r²SCAN with a full core hole run on amorphous In-Ga-Zn oxide (In:Ga:Zn = 1:1:4), O atom (neighbours Ga at 1.83 Å (which has 4 O), Zn at 1.93 Å (4 O), In at 2.22 Å (6 O)), defect-free, quenched sample 4, 1 eV broadening, energy scale calibrated to ZnO's measured peak (remark: such values missed their lab check; a learned potential made the glass) finished: oxygen K-edge photoabsorption onset (defined by σ reaching 0.25 Mb) = 531.72 eV, normalized first moment of the O K-edge XAS spectrum over 528–548 eV = 538.42 eV, position of the 1st of 3 absorption peaks at the O K edge = 533.7 eV, photon energy of O K-edge absorption peak 2 of 3 = 536.6 eV, O K-edge absorption peak energy (3rd of 3 peaks) = 538.8 eV
LAK with a full core hole on r²SCAN geometries run on a-In–Ga–Zn–O with cation ratio In:Ga:Zn = 1:3:2, O atom (of a hydroxyl; neighbours Zn at 1.94 Å (which has 4 O), Zn at 1.98 Å (4 O), Zn at 2.16 Å (4 O); H at 0.998 Å; 1.0 Å from the defect) at interstitial H (charge +1; as a hydroxyl; nearest metals Zn at 2.2 Å, Zn at 2.4 Å, Ga at 2.4 Å, Zn at 2.5 Å and Zn at 2.5 Å), convolved with a 1 eV broadening function, energies calibrated on the observed peak of ZnO (remark: such values missed their lab check; a learned potential made the glass) finished: oxygen K-edge photoabsorption onset (defined by σ reaching 0.25 Mb) = 533.91 eV, normalized first moment of the O K-edge XAS spectrum over 528–548 eV = 539.91 eV, position of the 1st of 3 absorption peaks at the O K edge = 535.6 eV, photon energy of O K-edge absorption peak 2 of 3 = 538.6 eV, O K-edge absorption peak energy (3rd of 3 peaks) = 540.8 eV
r²SCAN with half a core hole run on a-In–Ga–Zn–O with cation ratio In:Ga:Zn = 4:1:1, random O atom, in the absence of defects (remark: such values missed their lab check; a learned potential made the glass) finished: mean O K-edge absorption onset over the 3 sites bonded to 3 In (cross-section threshold 0.25 Mb, 1 eV broadening, calibrated to the measured ZnO peak) = 531.06 eV, mean O K-edge absorption threshold energy over the 8 sites coordinated to 3 In and 1 Zn (defined at 0.25 Mb, 1 eV broadening, energy axis calibrated on the measured ZnO peak) = 531.62 eV, mean O K-edge absorption onset over the 3 sites bonded to 4 In (cross-section threshold 0.25 Mb, 1 eV broadening, calibrated to the measured ZnO peak) = 531.17 eV, 32-site mean of the normalised first moment M_1/M_0 of the O K-edge XAS (528–548 eV integration window, 1 eV broadening, calibrated against the measured ZnO peak) = 538.57 eV, lowest O K-edge XAS centroid among 32 sites (528–548 eV window, 1 eV broadening, aligned to the experimental peak of ZnO) = 537.87 eV, normalized first moment of the O K-edge XAS over 528–548 eV (1 eV broadening, energy axis aligned to the experimental ZnO peak, highest of 32 sites) = 539.20 eV
r²SCAN with a full core hole run on a-In-Zn-O (cation ratio In:Zn = 1:3), O atom (of a hydroxyl; neighbours Zn at 1.96 Å (which has 4 O), Zn at 2.10 Å (5 O), Zn at 2.13 Å (4 O); H at 0.981 Å; 0.98 Å from the defect) at interstitial H (charge +1; as a hydroxyl; nearest metals Zn at 2.5 Å, Zn at 2.5 Å, Zn at 2.6 Å, Zn at 2.6 Å and Zn at 2.6 Å), convolved with a 1 eV broadening function, energies calibrated on the observed peak of ZnO (remark: such values missed their lab check; a learned potential made the glass; includes a lasting rearrangement of the glass) finished: oxygen K-edge photoabsorption onset (defined by σ reaching 0.25 Mb) = 533.65 eV, normalized first moment of the O K-edge XAS spectrum over 528–548 eV = 539.47 eV, position of the 1st of 2 absorption peaks at the O K edge = 535.9 eV, photon energy of O K-edge absorption peak 2 of 2 = 544.0 eV
LAK with a full core hole on r²SCAN geometries run on amorphous In-Ga-Zn oxide (In:Ga:Zn = 2:1:2), O atom (of a hydroxyl; neighbours Zn at 2.11 Å (which has 4 O), In at 2.28 Å (5 O), In at 2.48 Å (5 O); H at 0.982 Å; 0.98 Å from the defect) at interstitial H (charge +1; as a hydroxyl; nearest metals In at 2.5 Å, Zn at 2.7 Å, In at 2.8 Å, Ga at 2.9 Å and In at 3.1 Å), 1 eV broadening, energy scale calibrated to ZnO's measured peak (remark: such values missed their lab check; a learned potential made the glass) finished: oxygen K-edge photoabsorption onset (defined by σ reaching 0.25 Mb) = 532.65 eV, normalized first moment of the O K-edge XAS spectrum over 528–548 eV = 539.16 eV, position of the 1st of 5 absorption peaks at the O K edge = 534.1 eV, photon energy of O K-edge absorption peak 2 of 5 = 537.2 eV, O K-edge absorption peak energy (3rd of 5 peaks) = 539.7 eV, E_peak (O K-edge XAS, peak 4 of 5) = 544.4 eV
r²SCAN with a full core hole run on a-In–Ga–Zn–O with cation ratio In:Ga:Zn = 1:3:6, O atom (of a hydroxyl; neighbours Ga at 1.91 Å (which has 5 O), In at 2.23 Å (6 O), Zn at 2.24 Å (6 O); H at 0.994 Å; 0.99 Å from the defect) at interstitial H (charge +1; as a hydroxyl; nearest metals Ga at 2.3 Å, Zn at 2.5 Å, In at 2.6 Å, In at 2.9 Å and Ga at 2.9 Å), convolved with a 1 eV broadening function, energies calibrated on the observed peak of ZnO (remark: such values missed their lab check; a learned potential made the glass) finished: oxygen K-edge photoabsorption onset (defined by σ reaching 0.25 Mb) = 533.67 eV, normalized first moment of the O K-edge XAS spectrum over 528–548 eV = 539.78 eV, position of the 1st of 2 absorption peaks at the O K edge = 537.1 eV, photon energy of O K-edge absorption peak 2 of 2 = 539.0 eV
r²SCAN with half a core hole run on a-InGaZnO₄ obtained at a quenching rate of 270 K ps⁻¹, O atom (neighbours Ga at 1.78 Å (which has 3 O), Ga at 1.90 Å (4 O), In at 2.26 Å (5 O); 2.83 Å from the defect) at an O vacancy (charge +2; the missing O was bonded to 1 In, 1 Ga and 2 Zn; nearest metals In at 2.2 Å, Ga at 2.4 Å, Zn at 2.4 Å, Zn at 2.5 Å and In at 3.6 Å), convolved with a 1 eV broadening function, energies calibrated on the observed peak of ZnO (remark: such values missed their lab check; a learned potential made the glass) finished: oxygen K-edge photoabsorption onset (defined by σ reaching 0.25 Mb) = 531.69 eV, normalized first moment of the O K-edge XAS spectrum over 528–548 eV = 538.66 eV, position of the 1st of 2 absorption peaks at the O K edge = 533.6 eV, photon energy of O K-edge absorption peak 2 of 2 = 537.7 eV
LAK with a full core hole on r²SCAN geometries run on a-In–Ga–Zn–O with cation ratio In:Ga:Zn = 3:1:1, O atom (neighbours Zn at 1.89 Å (which has 3 O), Zn at 1.97 Å (4 O), Zn at 2.04 Å (4 O), Zn at 2.12 Å (4 O); 3.14 Å from the defect) at an O vacancy (charge +2; the missing O was bonded to 1 In and 3 Zn; nearest metals Zn at 2.2 Å, Zn at 2.6 Å, In at 2.7 Å, Zn at 2.7 Å and Zn at 3.3 Å), convolved with a 1 eV broadening function, energies calibrated on the observed peak of ZnO (remark: such values missed their lab check; a learned potential made the glass) finished: oxygen K-edge photoabsorption onset (defined by σ reaching 0.25 Mb) = 531.97 eV, normalized first moment of the O K-edge XAS spectrum over 528–548 eV = 538.33 eV, energy of the sole O K-edge XANES peak = 535.1 eV
r²SCAN with a full core hole run on amorphous-phase In₂O₃, O atom (neighbours In at 2.14 Å (which has 5 O), In at 2.14 Å (5 O), In at 2.15 Å (5 O), In at 2.23 Å (5 O)), undefected host, quenched structure no. 4, broadening width 1 eV, energies corrected to reproduce the experimental peak in ZnO (remark: such values missed their lab check; a learned potential made the glass) finished: oxygen K-edge photoabsorption onset (defined by σ reaching 0.25 Mb) = 531.51 eV, normalized first moment of the O K-edge XAS spectrum over 528–548 eV = 538.54 eV, position of the 1st of 2 absorption peaks at the O K edge = 533.2 eV, photon energy of O K-edge absorption peak 2 of 2 = 538.8 eV
r²SCAN with half a core hole run on a-In–Ga–Zn–O with cation ratio In:Ga:Zn = 5:1:6, O atom (neighbours Zn at 2.12 Å (which has 4 O), In at 2.13 Å (5 O), In at 2.16 Å (5 O), Zn at 2.17 Å (5 O); 2.27 Å from the defect) at an O vacancy (charge +2; the missing O was bonded to 1 In and 3 Zn; nearest metals Zn at 2.0 Å, In at 2.3 Å, Zn at 2.4 Å, Zn at 2.5 Å and In at 3.6 Å), convolved with a 1 eV broadening function, energies calibrated on the observed peak of ZnO (remark: such values missed their lab check; a learned potential made the glass) finished: oxygen K-edge photoabsorption onset (defined by σ reaching 0.25 Mb) = 530.98 eV, normalized first moment of the O K-edge XAS spectrum over 528–548 eV = 538.19 eV, position of the 1st of 5 absorption peaks at the O K edge = 533.0 eV, photon energy of O K-edge absorption peak 2 of 5 = 537.0 eV, O K-edge absorption peak energy (3rd of 5 peaks) = 539.2 eV, E_peak (O K-edge XAS, peak 4 of 5) = 543.2 eV
r²SCAN with half a core hole run on a-In–Ga–Zn–O with cation ratio In:Ga:Zn = 2:1:1, O atom (of a hydroxyl; neighbours Zn at 2.02 Å (which has 4 O), Zn at 2.09 Å (5 O), In at 2.17 Å (6 O); H at 0.996 Å; 1.0 Å from the defect) at interstitial H (charge +1; as a hydroxyl; nearest metals Zn at 2.4 Å, In at 2.6 Å, Zn at 2.6 Å, Ga at 2.7 Å and In at 2.8 Å), convolved with a 1 eV broadening function, energies calibrated on the observed peak of ZnO (remark: such values missed their lab check; a learned potential made the glass; includes a lasting rearrangement of the glass) finished: oxygen K-edge photoabsorption onset (defined by σ reaching 0.25 Mb) = 533.46 eV, normalized first moment of the O K-edge XAS spectrum over 528–548 eV = 540.29 eV, position of the 1st of 3 absorption peaks at the O K edge = 535.7 eV, photon energy of O K-edge absorption peak 2 of 3 = 539.7 eV, O K-edge absorption peak energy (3rd of 3 peaks) = 541.8 eV
r²SCAN with a full core hole run on amorphous Ga2O3, O atom (neighbours Ga at 1.93 Å (which has 4 O), Ga at 1.94 Å (4 O), Ga at 2.07 Å (5 O), Ga at 2.30 Å (5 O)), defect-free, quenched sample 1, 1 eV broadening, energy scale calibrated to ZnO's measured peak (remark: such values missed their lab check; a learned potential made the glass) finished: oxygen K-edge photoabsorption onset (defined by σ reaching 0.25 Mb) = 533.05 eV, normalized first moment of the O K-edge XAS spectrum over 528–548 eV = 538.32 eV, position of the 1st of 2 absorption peaks at the O K edge = 534.5 eV, photon energy of O K-edge absorption peak 2 of 2 = 538.9 eV
r²SCAN with a full core hole run on a-In-Ga-O (cation ratio In:Ga = 1:1), O atom (neighbours In at 2.09 Å (which has 6 O), In at 2.10 Å (6 O), In at 2.13 Å (5 O)), undefected host, quenched structure no. 3, broadening width 1 eV, energies corrected to reproduce the experimental peak in ZnO (remark: such values missed their lab check; a learned potential made the glass) finished: oxygen K-edge photoabsorption onset (defined by σ reaching 0.25 Mb) = 531.38 eV, normalized first moment of the O K-edge XAS spectrum over 528–548 eV = 538.35 eV, position of the 1st of 3 absorption peaks at the O K edge = 533.0 eV, photon energy of O K-edge absorption peak 2 of 3 = 536.4 eV, O K-edge absorption peak energy (3rd of 3 peaks) = 539.5 eV
r²SCAN with a full core hole run on amorphous In-Ga-Zn oxide (In:Ga:Zn = 1:1:2), O atom (of those within 4 Å) whose 1s level changes most at an O vacancy (charge 0) (remark: such values missed their lab check; a learned potential made the glass; some sites may ionize in a larger cell; some sites aren't minima in HSE06; some sites include a lasting rearrangement of the glass) finished: mean O K-edge absorption onset over 16 sites (cross-section threshold 0.25 Mb, 1 eV broadening, calibrated to the measured ZnO peak) = 531.87 eV, lower end of the range of oxygen K-edge onsets across 16 sites (defined at 0.25 Mb, 1 eV spectral broadening, energy axis calibrated with the measured ZnO peak) = 530.80 eV, max E_onset of the O K edge (16 sites, σ_abs = 0.25 Mb, broadening 1 eV, aligned to exp. ZnO peak) = 532.63 eV, standard deviation (1σ) of the O K-edge absorption onset over 16 sites = 0.47 eV, 16-site mean of the normalised first moment M_1/M_0 of the O K-edge XAS (528–548 eV integration window, 1 eV broadening, calibrated against the measured ZnO peak) = 538.46 eV, lowest O K-edge XAS centroid among 16 sites (528–548 eV window, 1 eV broadening, aligned to the experimental peak of ZnO) = 538.15 eV
r²SCAN with half a core hole run on a-In–Ga–Zn–O with cation ratio In:Ga:Zn = 1:2:1, random O atom, in the absence of defects (remark: such values missed their lab check; a learned potential made the glass) finished: mean O K-edge absorption onset over the 4 sites bonded to 2 In, 1 Ga and 1 Zn (cross-section threshold 0.25 Mb, 1 eV broadening, calibrated to the measured ZnO peak) = 532.17 eV, mean O K-edge absorption threshold energy over the 5 sites coordinated to 1 In and 2 Ga (defined at 0.25 Mb, 1 eV broadening, energy axis calibrated on the measured ZnO peak) = 532.56 eV, mean O K-edge absorption onset over the 3 sites bonded to 1 In, 2 Ga and 1 Zn (cross-section threshold 0.25 Mb, 1 eV broadening, calibrated to the measured ZnO peak) = 532.82 eV, mean O K-edge absorption onset over the 3 sites bonded to 1 In, 1 Ga and 1 Zn (cross-section threshold 0.25 Mb, 1 eV broadening, calibrated to the measured ZnO peak) = 531.87 eV, 32-site mean of the normalised first moment M_1/M_0 of the O K-edge XAS (528–548 eV integration window, 1 eV broadening, calibrated against the measured ZnO peak) = 538.93 eV, lowest O K-edge XAS centroid among 32 sites (528–548 eV window, 1 eV broadening, aligned to the experimental peak of ZnO) = 538.33 eV
r²SCAN with a full core hole run on a-In–Ga–Zn–O with cation ratio In:Ga:Zn = 2:2:1, O atom (neighbours Ga at 1.84 Å (which has 4 O), Ga at 1.90 Å (5 O), In at 2.34 Å (6 O)), undefected host, quenched structure no. 1, broadening width 1 eV, energies corrected to reproduce the experimental peak in ZnO (remark: such values missed their lab check; a learned potential made the glass) finished: oxygen K-edge photoabsorption onset (defined by σ reaching 0.25 Mb) = 532.39 eV, normalized first moment of the O K-edge XAS spectrum over 528–548 eV = 538.25 eV, position of the 1st of 2 absorption peaks at the O K edge = 534.2 eV, photon energy of O K-edge absorption peak 2 of 2 = 536.7 eV
r²SCAN with a full core hole run on a-In–Ga–Zn–O with cation ratio In:Ga:Zn = 10:1:1, O atom (neighbours In at 2.09 Å (which has 5 O), In at 2.13 Å (4 O), Zn at 2.17 Å (4 O), In at 2.39 Å (5 O); 1.39 Å from the defect) at an O vacancy (charge +2; the missing O was bonded to 4 In; nearest metals In at 2.1 Å, In at 2.4 Å, In at 2.6 Å, In at 2.6 Å and Zn at 3.4 Å), convolved with a 1 eV broadening function, energies calibrated on the observed peak of ZnO (remark: such values missed their lab check; a learned potential made the glass) finished: oxygen K-edge photoabsorption onset (defined by σ reaching 0.25 Mb) = 531.64 eV, normalized first moment of the O K-edge XAS spectrum over 528–548 eV = 537.94 eV, position of the 1st of 3 absorption peaks at the O K edge = 533.0 eV, photon energy of O K-edge absorption peak 2 of 3 = 537.6 eV, O K-edge absorption peak energy (3rd of 3 peaks) = 542.6 eV
r²SCAN with half a core hole run on a-In–Ga–Zn–O with cation ratio In:Ga:Zn = 3:1:2, O atom (of those within 4 Å) whose 1s level changes most at an O vacancy (charge +2) (remark: such values missed their lab check; a learned potential made the glass; some sites include a lasting rearrangement of the glass) finished: mean O K-edge absorption onset over 16 sites (cross-section threshold 0.25 Mb, 1 eV broadening, calibrated to the measured ZnO peak) = 531.51 eV, lower end of the range of oxygen K-edge onsets across 16 sites (defined at 0.25 Mb, 1 eV spectral broadening, energy axis calibrated with the measured ZnO peak) = 530.35 eV, max E_onset of the O K edge (16 sites, σ_abs = 0.25 Mb, broadening 1 eV, aligned to exp. ZnO peak) = 532.66 eV, standard deviation (1σ) of the O K-edge absorption onset over 16 sites = 0.61 eV, 16-site mean of the normalised first moment M_1/M_0 of the O K-edge XAS (528–548 eV integration window, 1 eV broadening, calibrated against the measured ZnO peak) = 538.58 eV, lowest O K-edge XAS centroid among 16 sites (528–548 eV window, 1 eV broadening, aligned to the experimental peak of ZnO) = 537.87 eV
r²SCAN with a full core hole run on amorphous In-Zn oxide (In:Zn = 1:1), O atom (neighbours Zn at 1.96 Å (which has 4 O), In at 2.03 Å (5 O), In at 2.13 Å (5 O); 2.53 Å from the defect) at an O vacancy (charge +2; the missing O was bonded to 4 In; nearest metals In at 2.1 Å, In at 2.3 Å, In at 2.6 Å, In at 2.7 Å and Zn at 3.0 Å), 1 eV broadening, energy scale calibrated to ZnO's measured peak (remark: such values missed their lab check; a learned potential made the glass; includes a lasting rearrangement of the glass) finished: oxygen K-edge photoabsorption onset (defined by σ reaching 0.25 Mb) = 530.81 eV, normalized first moment of the O K-edge XAS spectrum over 528–548 eV = 538.27 eV, position of the 1st of 3 absorption peaks at the O K edge = 532.2 eV, photon energy of O K-edge absorption peak 2 of 3 = 536.4 eV, O K-edge absorption peak energy (3rd of 3 peaks) = 539.9 eV
LAK with a full core hole on r²SCAN geometries run on amorphous In-Ga-Zn oxide (In:Ga:Zn = 5:1:3), O atom (neighbours Ga at 1.97 Å (which has 6 O), In at 2.10 Å (6 O), In at 2.11 Å (6 O), In at 2.40 Å (5 O)), defect-free, quenched sample 4, 1 eV broadening, energy scale calibrated to ZnO's measured peak (remark: such values missed their lab check; a learned potential made the glass) finished: oxygen K-edge photoabsorption onset (defined by σ reaching 0.25 Mb) = 531.92 eV, normalized first moment of the O K-edge XAS spectrum over 528–548 eV = 538.59 eV, position of the 1st of 2 absorption peaks at the O K edge = 534.2 eV, photon energy of O K-edge absorption peak 2 of 2 = 538.8 eV
r²SCAN with a full core hole run on a-In–Ga–Zn–O with cation ratio In:Ga:Zn = 4:2:3, O atom (neighbours Ga at 1.96 Å (which has 5 O), Ga at 2.10 Å (5 O), In at 2.22 Å (6 O)), undefected host, quenched structure no. 1, broadening width 1 eV, energies corrected to reproduce the experimental peak in ZnO (remark: such values missed their lab check; a learned potential made the glass) finished: oxygen K-edge photoabsorption onset (defined by σ reaching 0.25 Mb) = 531.82 eV, normalized first moment of the O K-edge XAS spectrum over 528–548 eV = 538.43 eV, position of the 1st of 2 absorption peaks at the O K edge = 533.5 eV, photon energy of O K-edge absorption peak 2 of 2 = 539.3 eV